interstitial-type H defect near the boundary of non-crystalline ZrO2 on non-crystalline Al2O3, 4.2 Å into the amorphous ZrO2 from interface 2, bonded to 1 O at charge +1, bonded to 2 Zr at charge -2 | HSE06 (remark: one site in one model; a metastable level; the glass itself may hold the carrier; the H stays a proton, with its electrons on the stack's own atoms; this method missed its lab check) | (+1/0) charge transition level above the a-ZrO2 VBM 4.61 eV | trap depth below the conduction band of amorphous ZrO2, +1/0 transition 0.45 eV | (+1/0) charge transition level above the a-Al2O3 VBM 4.23 eV | trap depth below the conduction band of amorphous Al2O3, +1/0 transition 1.21 eV